Relaxed structures from a DFT study of Ge on Si's site at the Frank partial of vacancy type in Si (Fd-3m)

They can include metastable forms and reference structures, such as a clean host or a free molecule. Learned potentials proposed many of the starting structures, and made any amorphous part.

The defect in the dipole's cell (GeSi615), relaxed in r2SCAN:
616
Lattice="21.269 -20.057 -2.2998 19.0102 20.057 1.6686 0 0 15.3992" pbc="T T T"
Si 31.864 -7.048 -0.557
Si 34.041 -6.044 -0.589
Si 34.052 -3.649 -0.614
Si 29.592 -3.135 -0.613
Si 36.286 -2.787 -0.623
Si 23.001 -13.381 -0.362
Si 23.031 -11.029 -0.366
Si 29.717 -10.592 -0.448
Si 25.259 -10.155 -0.395
Si 25.292 -7.795 -0.395
Si 20.737 -7.297 -0.357
Si 27.483 -6.791 -0.435
Si 20.728 -4.99 -0.352
Si 27.513 -4.413 -0.422
Si 22.928 -4.214 -0.361
Si 18.591 -1.136 -0.365
Si 18.443 -17.276 -0.34
Si 20.716 -16.522 -0.347
Si 20.745 -14.171 -0.341
Si 16.188 -13.323 -0.303
Si 16.201 -10.961 -0.295
Si 18.483 -10.341 -0.33
Si 18.497 -8.023 -0.337
Si 14.018 -6.884 -0.294
Si 14.034 -4.55 -0.329
Si 16.34 -4.171 -0.344
Si 22.75 -1.935 -0.29
Si 11.761 -9.719 -0.196
Si 11.729 -7.331 -0.165
Si 24.858 -1.114 -0.211
Si 7.361 -6.057 -0.085
Si 24.831 1.152 -0.126
Si 7.394 -3.638 -0.043
Si 9.663 -2.888 -0.048
Si 2.823 -0.381 0.042
Si 27.109 1.382 0.043
Si 7.314 0.44 0.129
Si 9.548 -0.348 0.241
Si 30.737 0.362 1.079
Si 32.972 -0.425 1.19
Si 30.737 -3.883 1.318
Si 32.917 -2.862 1.307
Si 13.176 -1.369 1.277
Si 39.707 -0.378 1.303
Si 37.461 0.396 1.279
Si 30.723 -6.315 1.369
Si 15.454 -1.138 1.435
Si 30.622 2.904 1.369
Si 32.891 3.653 1.364
Si 32.924 6.073 1.406
Si 26.373 -13.252 1.536
Si 26.4 -10.875 1.524
Si 28.58 -9.875 1.484
Si 28.617 -7.485 1.478
Si 24.125 -7.134 1.538
Si 26.315 -3.859 1.527
Si 15.427 1.128 1.532
Si 28.555 7.347 1.485
Si 28.523 9.735 1.517
Si 21.866 -17.285 1.575
Si 24.124 -16.487 1.568
Si 17.322 -14.124 1.613
Si 24.145 -14.123 1.56
Si 19.599 -13.422 1.588
Si 19.626 -11.083 1.59
Si 21.88 -10.313 1.564
Si 15.111 -10.097 1.638
Si 21.899 -7.981 1.563
Si 15.107 -7.752 1.625
Si 17.397 -7.243 1.592
Si 17.417 -4.945 1.582
Si 24.124 -4.806 1.554
Si 19.635 -4.226 1.577
Si 12.966 -3.657 1.594
Si 19.604 -1.92 1.57
Si 21.746 -1.148 1.631
Si 17.534 1.95 1.607
Si 26.251 4.562 1.65
Si 26.266 6.897 1.614
Si 21.802 10.358 1.65
Si 24.084 10.977 1.616
Si 24.097 13.339 1.624
Si 12.838 -10.649 1.711
Si 26.069 -1.574 1.717
Si 21.681 1.152 1.679
Si 17.356 4.229 1.68
Si 23.943 4.196 1.66
Si 12.774 4.424 1.739
Si 19.556 5.007 1.671
Si 19.548 7.313 1.677
Si 14.992 7.81 1.714
Si 21.787 8.04 1.656
Si 15.025 10.17 1.715
Si 17.253 11.044 1.686
Si 17.283 13.396 1.682
Si 19.539 14.188 1.662
Si 19.568 16.538 1.668
Si 21.841 17.292 1.66
Si 8.415 -7.002 1.823
Si 10.659 -6.373 1.786
Si 10.662 -3.953 1.835
Si 23.814 1.93 1.755
Si 12.802 6.802 1.753
Si 10.568 10.604 1.767
Si 3.98 -3.553 1.91
Si 6.25 -2.803 1.899
Si 3.998 2.802 1.943
Si 10.693 3.148 1.932
Si 6.233 3.663 1.935
Si 6.243 6.058 1.909
Si 8.421 7.06 1.877
Si 6.198 -0.389 2.029
Si 27.688 0.129 2.023
Si 3.962 0.408 1.979
Si 10.566 0.681 2.222
Si 29.724 -0.672 2.946
Si 12.603 -0.12 3.144
Si 34.086 0.404 3.142
Si 34.052 -3.649 3.235
Si 29.594 -3.138 3.237
Si 36.286 -2.787 3.227
Si 36.322 -0.393 3.191
Si 31.864 -7.047 3.292
Si 34.041 -6.044 3.261
Si 34.034 2.819 3.272
Si 36.304 3.569 3.261
Si 29.626 3.974 3.335
Si 31.871 7.02 3.347
Si 29.717 -10.592 3.402
Si 27.483 -6.79 3.416
Si 27.512 -4.412 3.43
Si 16.45 -1.901 3.38
Si 29.628 6.392 3.384
Si 18.443 -17.276 3.51
Si 20.716 -16.522 3.503
Si 20.745 -14.171 3.508
Si 23.001 -13.381 3.488
Si 16.187 -13.323 3.546
Si 23.031 -11.029 3.484
Si 18.482 -10.342 3.52
Si 25.259 -10.155 3.455
Si 18.497 -8.023 3.513
Si 25.292 -7.795 3.455
Si 20.736 -7.298 3.493
Si 20.727 -4.992 3.498
Si 14.035 -4.55 3.52
Si 16.34 -4.17 3.506
Si 22.927 -4.215 3.489
Si 18.592 -1.136 3.485
Si 18.538 1.164 3.536
Si 14.218 1.584 3.451
Si 25.177 7.768 3.544
Si 25.174 10.113 3.532
Si 27.447 10.666 3.46
Si 16.201 -10.961 3.555
Si 14.018 -6.884 3.556
Si 22.75 -1.936 3.56
Si 24.863 -1.136 3.638
Si 20.68 1.937 3.601
Si 27.325 3.672 3.576
Si 13.973 3.87 3.639
Si 20.649 4.243 3.593
Si 16.161 4.822 3.615
Si 22.867 4.961 3.589
Si 16.159 7.149 3.631
Si 22.887 7.259 3.578
Si 18.386 7.997 3.606
Si 18.404 10.329 3.606
Si 13.884 10.889 3.645
Si 20.658 11.099 3.58
Si 13.911 13.266 3.633
Si 20.685 13.438 3.582
Si 16.139 14.139 3.61
Si 22.962 14.14 3.557
Si 16.16 16.502 3.602
Si 18.418 17.301 3.595
Si 11.761 -9.719 3.654
Si 11.729 -7.331 3.685
Ge 24.819 1.168 3.732
Si 11.667 7.497 3.691
Si 11.705 9.887 3.686
Si 7.361 -6.056 3.765
Si 7.394 -3.637 3.806
Si 9.663 -2.888 3.802
Si 9.562 6.327 3.8
Si 2.823 -0.381 3.892
Si 0.576 0.394 3.868
Si 27.14 1.382 3.89
Si 7.368 2.877 3.863
Si 9.549 3.895 3.851
Si 7.314 0.44 3.979
Si 9.548 -0.348 4.09
Si 30.735 0.361 4.929
Si 32.971 -0.425 5.041
Si 13.176 -1.369 5.127
Si 37.461 0.396 5.128
Si 30.724 -6.315 5.219
Si 30.737 -3.884 5.169
Si 32.917 -2.863 5.157
Si 39.707 -0.378 5.153
Si 30.622 2.903 5.218
Si 32.89 3.653 5.214
Si 28.58 -9.875 5.334
Si 28.617 -7.485 5.328
Si 15.454 -1.137 5.284
Si 32.923 6.072 5.255
Si 28.555 7.347 5.335
Si 21.866 -17.285 5.425
Si 24.124 -16.487 5.418
Si 24.145 -14.123 5.41
Si 19.599 -13.422 5.438
Si 26.373 -13.252 5.386
Si 19.626 -11.083 5.44
Si 26.4 -10.875 5.374
Si 21.88 -10.313 5.414
Si 21.899 -7.981 5.413
Si 17.396 -7.243 5.441
Si 24.125 -7.134 5.388
Si 17.417 -4.945 5.431
Si 24.124 -4.806 5.403
Si 19.635 -4.226 5.426
Si 26.315 -3.859 5.381
Si 12.966 -3.657 5.444
Si 19.605 -1.92 5.42
Si 15.426 1.128 5.381
Si 28.523 9.735 5.367
Si 17.322 -14.124 5.463
Si 15.11 -10.098 5.488
Si 15.107 -7.753 5.475
Si 21.748 -1.148 5.483
Si 21.685 1.151 5.539
Si 17.533 1.95 5.457
Si 17.356 4.229 5.53
Si 23.942 4.198 5.521
Si 26.25 4.563 5.499
Si 19.556 5.007 5.521
Si 26.266 6.898 5.464
Si 19.547 7.314 5.527
Si 21.786 8.04 5.506
Si 21.802 10.358 5.5
Si 17.253 11.044 5.536
Si 24.084 10.977 5.465
Si 24.097 13.339 5.474
Si 17.283 13.397 5.532
Si 19.539 14.188 5.512
Si 19.567 16.538 5.518
Si 21.841 17.292 5.51
Si 12.837 -10.65 5.56
Si 10.659 -6.373 5.636
Si 26.07 -1.573 5.569
Si 12.774 4.424 5.589
Si 12.802 6.802 5.603
Si 14.992 7.81 5.564
Si 15.025 10.17 5.564
Si 10.568 10.604 5.617
Si 8.415 -7.002 5.673
Si 10.662 -3.953 5.685
Si 6.25 -2.803 5.748
Si 23.815 1.934 5.667
Si 8.421 7.06 5.727
Si 3.98 -3.553 5.76
Si 3.962 0.408 5.829
Si 3.998 2.802 5.793
Si 10.693 3.148 5.782
Si 6.233 3.663 5.784
Si 6.243 6.058 5.759
Si 6.198 -0.389 5.878
Si 27.687 0.132 5.875
Si 10.566 0.681 6.072
Si 29.721 -0.671 6.799
Si 36.322 -0.393 7.041
Si 12.603 -0.12 6.994
Si 34.086 0.404 6.992
Si 31.864 -7.048 7.143
Si 34.041 -6.044 7.111
Si 34.052 -3.649 7.086
Si 29.593 -3.137 7.088
Si 36.286 -2.787 7.077
Si 34.034 2.819 7.122
Si 36.304 3.568 7.111
Si 16.449 -1.901 7.23
Si 29.623 3.968 7.185
Si 29.626 6.388 7.234
Si 31.869 7.018 7.197
Si 23.001 -13.381 7.338
Si 23.031 -11.029 7.334
Si 29.717 -10.592 7.252
Si 25.26 -10.155 7.305
Si 25.292 -7.795 7.305
Si 20.737 -7.297 7.342
Si 27.483 -6.791 7.267
Si 20.728 -4.99 7.348
Si 27.513 -4.414 7.281
Si 22.929 -4.214 7.339
Si 18.591 -1.136 7.335
Si 14.218 1.584 7.301
Si 27.448 10.667 7.31
Si 18.443 -17.276 7.36
Si 20.716 -16.522 7.353
Si 20.745 -14.171 7.358
Si 16.187 -13.324 7.396
Si 16.201 -10.961 7.404
Si 18.482 -10.341 7.37
Si 18.497 -8.023 7.363
Si 14.018 -6.884 7.406
Si 14.035 -4.55 7.37
Si 16.34 -4.171 7.356
Si 22.751 -1.935 7.412
Si 18.534 1.164 7.388
Si 27.319 3.672 7.426
Si 20.649 4.244 7.443
Si 22.865 4.969 7.443
Si 22.886 7.266 7.431
Si 25.177 7.769 7.394
Si 25.175 10.114 7.382
Si 20.658 11.1 7.43
Si 20.685 13.438 7.432
Si 22.962 14.14 7.407
Si 18.418 17.302 7.445
Si 11.761 -9.719 7.503
Si 11.729 -7.331 7.535
Si 24.858 -1.113 7.486
Si 20.674 1.937 7.453
Si 13.972 3.87 7.489
Si 16.161 4.822 7.465
Si 16.159 7.149 7.481
Si 11.667 7.497 7.54
Si 18.385 7.997 7.456
Si 11.705 9.887 7.535
Si 18.404 10.329 7.456
Si 13.884 10.889 7.495
Si 13.911 13.266 7.483
Si 16.139 14.139 7.459
Si 16.16 16.502 7.452
Si 7.361 -6.056 7.614
Si 24.831 1.153 7.59
Si 7.394 -3.637 7.656
Si 9.663 -2.888 7.652
Si 2.823 -0.381 7.742
Si 0.576 0.394 7.717
Si 27.11 1.383 7.741
Si 7.367 2.877 7.713
Si 9.548 3.895 7.7
Si 9.562 6.327 7.65
Si 7.313 0.44 7.829
Si 9.548 -0.348 7.94
Si 30.736 0.361 8.78
Si 32.971 -0.426 8.891
Si 30.737 -3.883 9.019
Si 32.917 -2.863 9.007
Si 13.175 -1.369 8.976
Si 39.707 -0.378 9.003
Si 37.461 0.396 8.978
Si 30.723 -6.315 9.069
Si 15.453 -1.137 9.134
Si 30.621 2.902 9.068
Si 32.89 3.653 9.064
Si 32.923 6.072 9.105
Si 26.373 -13.252 9.236
Si 26.4 -10.875 9.224
Si 28.581 -9.875 9.184
Si 28.618 -7.486 9.179
Si 24.125 -7.134 9.238
Si 26.312 -3.856 9.229
Si 15.424 1.128 9.232
Si 28.555 7.347 9.184
Si 28.524 9.735 9.216
Si 21.866 -17.285 9.275
Si 24.124 -16.487 9.268
Si 17.322 -14.124 9.313
Si 24.145 -14.123 9.26
Si 19.599 -13.422 9.288
Si 19.626 -11.083 9.29
Si 21.88 -10.313 9.263
Si 15.11 -10.098 9.337
Si 21.899 -7.981 9.263
Si 15.107 -7.753 9.325
Si 17.396 -7.243 9.291
Si 17.417 -4.945 9.281
Si 24.123 -4.807 9.254
Si 19.635 -4.226 9.276
Si 12.965 -3.657 9.293
Si 19.603 -1.92 9.269
Si 21.745 -1.148 9.332
Si 17.531 1.951 9.308
Si 26.249 4.565 9.349
Si 26.266 6.9 9.314
Si 24.084 10.978 9.315
Si 24.097 13.34 9.324
Si 12.837 -10.651 9.41
Si 26.066 -1.569 9.417
Si 21.692 1.152 9.384
Si 17.355 4.23 9.38
Si 23.944 4.187 9.364
Si 12.773 4.424 9.438
Si 19.555 5.008 9.371
Si 19.547 7.314 9.377
Si 14.992 7.81 9.414
Si 21.785 8.043 9.358
Si 15.025 10.17 9.414
Si 21.801 10.361 9.351
Si 17.253 11.045 9.385
Si 17.283 13.397 9.381
Si 19.539 14.188 9.361
Si 19.567 16.538 9.367
Si 21.841 17.292 9.36
Si 8.415 -7.002 9.523
Si 10.659 -6.373 9.485
Si 10.662 -3.953 9.535
Si 23.834 1.917 9.491
Si 12.802 6.802 9.453
Si 10.568 10.604 9.467
Si 3.98 -3.552 9.61
Si 6.25 -2.803 9.598
Si 3.998 2.802 9.643
Si 10.693 3.148 9.632
Si 6.233 3.663 9.634
Si 6.243 6.058 9.609
Si 8.421 7.06 9.576
Si 6.198 -0.389 9.728
Si 27.682 0.134 9.724
Si 3.962 0.408 9.679
Si 10.565 0.681 9.921
Si 29.718 -0.668 10.648
Si 12.601 -0.121 10.844
Si 34.086 0.404 10.841
Si 34.052 -3.649 10.935
Si 29.592 -3.135 10.937
Si 36.286 -2.787 10.927
Si 36.323 -0.393 10.891
Si 31.864 -7.048 10.992
Si 34.041 -6.044 10.96
Si 34.034 2.819 10.971
Si 36.304 3.569 10.96
Si 29.622 3.968 11.035
Si 31.869 7.017 11.047
Si 29.718 -10.592 11.102
Si 27.482 -6.789 11.115
Si 27.511 -4.411 11.129
Si 16.449 -1.901 11.08
Si 29.625 6.388 11.084
Si 18.443 -17.276 11.21
Si 20.716 -16.522 11.202
Si 20.745 -14.171 11.208
Si 23.001 -13.381 11.188
Si 16.187 -13.324 11.246
Si 23.031 -11.029 11.184
Si 18.482 -10.341 11.22
Si 25.26 -10.155 11.154
Si 18.497 -8.023 11.213
Si 25.292 -7.795 11.155
Si 20.737 -7.297 11.192
Si 20.728 -4.99 11.198
Si 14.035 -4.55 11.22
Si 16.34 -4.171 11.205
Si 22.928 -4.213 11.189
Si 18.591 -1.136 11.185
Si 18.537 1.164 11.236
Si 14.215 1.584 11.151
Si 25.177 7.769 11.244
Si 25.174 10.114 11.232
Si 27.447 10.666 11.159
Si 16.201 -10.961 11.254
Si 14.018 -6.884 11.255
Si 22.75 -1.934 11.261
Si 24.858 -1.113 11.337
Si 20.679 1.937 11.299
Si 27.319 3.672 11.275
Si 13.972 3.87 11.339
Si 20.649 4.243 11.292
Si 16.16 4.822 11.315
Si 22.867 4.962 11.288
Si 16.158 7.15 11.331
Si 22.888 7.261 11.278
Si 18.385 7.998 11.306
Si 18.404 10.33 11.306
Si 13.884 10.889 11.345
Si 20.657 11.102 11.28
Si 13.911 13.266 11.333
Si 20.684 13.44 11.282
Si 16.139 14.139 11.309
Si 22.962 14.141 11.257
Si 16.161 16.502 11.302
Si 18.418 17.301 11.295
Si 11.761 -9.72 11.353
Si 11.729 -7.331 11.385
Si 24.831 1.152 11.432
Si 11.668 7.497 11.39
Si 11.705 9.887 11.385
Si 7.361 -6.056 11.464
Si 7.394 -3.637 11.506
Si 9.663 -2.888 11.501
Si 9.562 6.326 11.5
Si 2.823 -0.381 11.592
Si 0.577 0.394 11.567
Si 27.108 1.383 11.592
Si 7.368 2.877 11.562
Si 9.549 3.895 11.55
Si 7.314 0.44 11.679
Si 9.548 -0.348 11.79
Si 30.736 0.362 12.629
Si 32.971 -0.425 12.74
Si 13.175 -1.369 12.826
Si 37.461 0.396 12.828
Si 30.723 -6.314 12.918
Si 30.736 -3.882 12.868
Si 32.917 -2.862 12.857
Si 39.708 -0.378 12.852
Si 30.621 2.903 12.918
Si 32.89 3.653 12.914
Si 28.581 -9.875 13.033
Si 28.618 -7.485 13.027
Si 15.453 -1.138 12.984
Si 32.923 6.072 12.955
Si 28.555 7.347 13.034
Si 21.866 -17.285 13.124
Si 24.124 -16.487 13.118
Si 24.145 -14.123 13.11
Si 19.599 -13.421 13.138
Si 26.373 -13.252 13.086
Si 19.626 -11.083 13.139
Si 26.4 -10.875 13.074
Si 21.88 -10.313 13.113
Si 21.898 -7.981 13.112
Si 17.396 -7.243 13.141
Si 24.125 -7.134 13.087
Si 17.417 -4.945 13.131
Si 24.123 -4.807 13.103
Si 19.634 -4.226 13.126
Si 26.312 -3.856 13.079
Si 12.965 -3.657 13.143
Si 19.603 -1.92 13.119
Si 15.424 1.128 13.08
Si 28.523 9.735 13.066
Si 17.322 -14.124 13.162
Si 15.11 -10.098 13.187
Si 15.107 -7.753 13.175
Si 21.745 -1.148 13.181
Si 21.692 1.152 13.232
Si 17.53 1.951 13.154
Si 17.355 4.23 13.229
Si 23.944 4.187 13.213
Si 26.25 4.565 13.199
Si 19.556 5.008 13.22
Si 26.266 6.899 13.164
Si 19.547 7.314 13.226
Si 21.785 8.042 13.204
Si 21.801 10.36 13.199
Si 17.253 11.045 13.235
Si 24.083 10.977 13.165
Si 24.097 13.34 13.174
Si 17.283 13.397 13.231
Si 19.539 14.188 13.212
Si 19.568 16.538 13.218
Si 21.841 17.292 13.21
Si 12.837 -10.651 13.26
Si 10.659 -6.373 13.335
Si 26.066 -1.57 13.268
Si 23.834 1.917 13.332
Si 12.773 4.424 13.289
Si 12.802 6.802 13.303
Si 14.992 7.81 13.264
Si 15.025 10.17 13.264
Si 10.568 10.604 13.317
Si 8.415 -7.002 13.372
Si 10.662 -3.953 13.384
Si 6.25 -2.803 13.448
Si 8.421 7.059 13.426
Si 3.98 -3.553 13.459
Si 3.962 0.408 13.529
Si 3.998 2.802 13.493
Si 10.693 3.148 13.482
Si 6.233 3.663 13.484
Si 6.243 6.058 13.458
Si 6.198 -0.389 13.578
Si 27.681 0.133 13.575
Si 10.566 0.681 13.772
Si 29.719 -0.668 14.497
Si 36.323 -0.393 14.741
Si 12.603 -0.12 14.694
Si 34.087 0.404 14.69
Si 34.034 2.819 14.821
Si 36.304 3.569 14.81
Si 16.449 -1.901 14.93
Si 29.623 3.968 14.885
Si 29.626 6.388 14.934
Si 31.869 7.017 14.897
Si 14.218 1.584 15.001
Si 27.447 10.666 15.009
Si 18.533 1.164 15.083
Si 20.673 1.937 15.144
Si 27.319 3.671 15.125
Si 20.649 4.244 15.141
Si 22.866 4.967 15.134
Si 22.887 7.264 15.125
Si 25.177 7.769 15.094
Si 25.174 10.113 15.082
Si 20.658 11.099 15.13
Si 20.685 13.438 15.132
Si 22.962 14.14 15.107
Si 18.418 17.302 15.145
Si 13.972 3.87 15.189
Si 16.161 4.822 15.164
Si 16.159 7.149 15.181
Si 11.667 7.497 15.24
Si 18.385 7.997 15.156
Si 11.705 9.887 15.235
Si 18.404 10.329 15.155
Si 13.884 10.889 15.195
Si 13.912 13.266 15.183
Si 16.139 14.139 15.159
Si 16.161 16.502 15.152
Si 0.577 0.394 15.417
Si 7.368 2.877 15.412
Si 9.549 3.895 15.4
Si 9.562 6.327 15.35
